First-principles data

[PBEsol] CaLa4Zn5 (P4/mmm), (101) surface, 10.8 Å film (remark: doubtful): D(E) averaged from about 0.2 eV below to about 0.2 eV above E_F = 1.018 states/eV per atom